{"formula": "amorphous SiO2 with 4.1 OH per nm²", "case": "ZrCl4 adsorbed, 1.45 nm² cell, gas at 10 Pa", "xc": "transition-state theory on rev-vdW-DF2//r²SCAN+rVV10", "remark": "not checked against measurements; one patch of a glass that a learned potential made; the slab has a lower form", "log10(equilibrium coverage) of the molecularly adsorbed species at 250 °C, as a fraction of sites and with reactions neglected": -4.3}